Calculations on C<sub>6</sub>H<sub>10</sub>S<sub>2</sub> (P2<sub>1</sub>/c) with HSE06+D3 yield a unit-cell parameter a of 5.255 Å, a lattice parameter b of 13.85 Å, a c-axis length of 11.47 Å, a volumetric mass density of 1.248 g/cm3, a mean nearest-neighbour (NN) spacing of 1.169 Å and a β angle of the conventional unit cell of 111.1 degrees.